DFT results

crystal & symmetry & system & functional & remark & result \\
\hline
a-In–Ga–Zn–O with cation ratio In:Ga:Zn = 1:1:4 & - & O atom (bonded to 1 In, 1 Ga and 1 Zn; to 1 In, 1 Ga and 2 Zn without the defect; 1.84 Å from the defect) at interstitial H (charge +1; as a hydroxyl; nearest metals Zn at 2.4 Å, Ga at 2.4 Å, Zn at 2.6 Å, In at 2.7 Å and Ga at 3.3 Å) & r²SCAN & not checked against measurements; a learned potential made the glass; includes a lasting rearrangement of the glass; without the cell's charged background, about 0.2 eV higher per unit of positive charge; with the core hole its sign may differ & O 1s XPS binding energy shift (initial-state approximation) referenced to the mean of all O sites in the defect-free film 0.10 eV; initial-state chemical shift of the O 1s XPS binding energy from the same atom's defect-free value -0.37 eV \\
Co & Fm$\bar{3}$m, #225 & interstitial C paired with Mn substituting for Co, supercell of 108 sites, pair distance 3.06 Å, 3 shared host neighbours, C with 6 neighbouring Co & PBEsol on rescaled r2SCAN geometries & not checked against measurements & E$_b$ (positive if bound) 0.048 eV \\
amorphous In-Ga-Zn oxide (In:Ga:Zn = 1:2:1) & - & O atom (bonded to 3 Ga; 1.70 Å from the defect) at interstitial H (charge -1; as a hydroxyl; nearest metals Zn at 2.5 Å, Zn at 2.5 Å, Ga at 2.6 Å, Ga at 2.6 Å and Ga at 2.9 Å) & r²SCAN & not checked against measurements; a learned potential made the glass; metals trap two of the electrons, and in HSE06 such forms are almost never as stable as charge +1; includes a lasting rearrangement of the glass; without the cell's charged background, about 0.2 eV higher per unit of positive charge; with the core hole its sign may differ & O 1s XPS binding energy shift (initial-state approximation) referenced to the mean of all O sites in the defect-free film 0.43 eV; initial-state chemical shift of the O 1s XPS binding energy from the same atom's defect-free value 0.19 eV \\
SiO$_2$ layer on the (1$\bar{1}$00) surface of GaN & - & Ga atom (bonded to 3 N at 1.85 to 1.88 Å; 2.3 Å from the defect's centre; 1.0 Å into the GaN from the interface) at a Ga dangling bond (backed by three N) with added H (charge +2; 0.3 Å into the amorphous SiO2 from the interface) in a stack & HSE06 ΔSCF & atoms' shifts narrowly missed their lab check; one small model of the interface; the passivant doesn't stay bonded at the defect; a bond of the stack has broken; the defect has rebonded away from its first site & Ga 2p core-level shift relative to the same atom in the defect-free structure 2.62 eV \\